DFT results

Crystal & Space group & Case & Theory & Remark & Result \\
\hline
PbUO2(SeO3)2 & Pmc21 & N on O's site, site 4c at 0.35 0.35 0.61 & r2SCAN with HSE06 band edges & - & free-to-bound emission linewidth at 300 K (electron capture in charge state 0) 0.61 eV \\
BeCdS$_2$ & I$\bar{4}$2d & Li dopant on a Cd site (Li$_{Cd}$) & r2SCAN with HSE06 band edges & - & free-to-bound emission linewidth at 300 K (electron capture in charge state 0) 0.46 eV \\
zircon-type HfSiO$_4$ & I4$_1$/amd & Ti$_{i}$ diffusion, q=+2, unpaired electrons: 2 & r²SCAN & - & migration energy (E$_m$) parallel to [0 0 1] 0.29 eV; upper bound to the energy barrier for migration in three dimensions 2.74 eV \\
ZrBiO$_4$ & P$\bar{1}$ & (010) surface plane, top layer 2 O, then Bi & r²SCAN & - & surface formation energy 0.82 J/m^2 \\
ScCu$_2$O$_4$ & I4$_1$/a & - & r²SCAN & - & formation energy -1.82 eV/atom \\
ReO3-type UO$_3$ & - & interstitial U (U$_{i}$) & r2SCAN with HSE06 band edges & further charges may be stable; The perfect crystal gains by a distortion that a defect or a carrier set off in another calculation, so it is probably unstable at 0 K, and these numbers are for the undistorted form & (6+/5+) charge transition level above the VBM 1.55 eV; (6+/5+) charge transition level below the CBM 1.69 eV; (5+/3+) charge transition level above the VBM 1.86 eV; (5+/3+) charge transition level below the CBM 1.38 eV \\
RuScBiO$_6$ & P$\bar{3}$1c & (0001) surface plane, top layer half a plane of Bi, then 3 O & r²SCAN & - & WF 5.10 eV \\
Si & - & Sb–Cl defect pair (Sb$_{Si}$–Cl$_{i}$) & HSE06 & - & metastable (+/0) charge transition level above the VBM 0.57 eV; metastable (+/0) charge transition level below the CBM 0.58 eV \\
Ca2Pt6B & Fm-3m & (110) surface, ending in 2 Pt over Ca2Pt2B & r²SCAN & - & WF 4.31 eV \\
delafossite CuLaO$_2$ & - & Co dopant on a Cu site (Co$_{Cu}$) & r2SCAN with HSE06 band edges & - & zero-phonon transition energy for electron capture by the q = +1 defect 2.62 eV; lattice reorganization energy λ (e⁻ capture, initial q = +1) 0.55 eV; average vibrational quantum for electron capture by a centre of charge +1 56 meV; lower-bound Huang-Rhys factor for capture of an electron by the defect with charge +1 9.8; classical electron capture barrier ΔE$_b$ (initial charge +1) 1.94 eV; luminescence band maximum for radiative capture of an electron by the defect with charge +1 2.07 eV \\
alpha-P3N5 & C2/c & S on N's site, site 4a at 0 0 0, in equilibrium with the phases into which the crystal would decompose & r2SCAN with HSE06 band edges & - & defect formation energy at mid-gap 2.31 eV \\
Na2Cu4S3 & C2/m & Cu vacancy, site 4i at 0.48 0 0.62 & HSE06 & - & (0/−) charge transition level above the VBM 0.03 eV; (0/−) charge transition level below the CBM 0.74 eV \\
YOF & - & O migration by the vacancy mechanism, rhombohedral, charge +2 & RPA+ on HSE06's orbitals & not checked against measurements & migration energy for a single jump over the shortest distance (2.78 Å) 0.88 eV \\
monoclinic HfO$_2$ & P2$_1$/c & F–In defect pair (F$_{O}$–In$_{Hf}$) & r²SCAN & - & lowest energy found at a separation of 4.87 Å relative to the nearest-neighbor pair (charge state 0) 0.36 eV; lowest energy found at a separation of 4.98 Å relative to the nearest-neighbor pair (charge state 0) 0.36 eV \\
NpH2Br & R-3m & - & HSE06 & - & calculated band gap of the monolayer 2.68 eV \\
Y2Rh3Ge & R-3m & (10-11) surface, ending in half a plane of Y over Rh and, on the other side, ending in half a plane of Y over Rh2Ge & r²SCAN & - & average surface formation energy 1.64 J/m^2; directionally averaged mean tensile surface stress f 1.9 N/m \\